InSb, thin (010)-oriented layer, about 9 Å thick, with As for the outermost Sb by DFT-LDA (remark: doubtful) => average DOS within approximately ±0.2 eV of the Fermi level 0.497 states/eV per atom
ordered Ge0.75Si0.25 (P2/m), In-on-Ge substitution (next to 3 Ge and 1 Si), 1 in 24 by PET-OMAD-S (machine-learned potential) => substitutional energy 0.7 eV
IrPt3Si4 (Pm) by GGA-PBEsol => average DOS within approximately ±0.4 eV of the Fermi level 0.233 states/eV per atom
ordered BiSbS1.5Te0.75Se0.75 (Pm) by HSE06@PBE => computed energy gap 0.6 eV